compound & case & functional & remark & two-surface average ionization energy (IE) [eV] & average electron affinity (EA) of the top and bottom surfaces [eV] & calculated E_gap (counting any surface states) [eV] \\
\hline
t-HfO2 (001) slab in vacuum (P42/nmc, 6 cation layers) & hkl in the 3.6 × 3.6 × 5.2 Å cell setting, 2 HCl/25 Å² adsorbed on each face & HSE06 on r²SCAN+rVV10 geometries & not checked against measurements; sensitive to the arrangement of H; the k-mesh can miss a band edge & 8.69 & 3.51 & 5.2 \\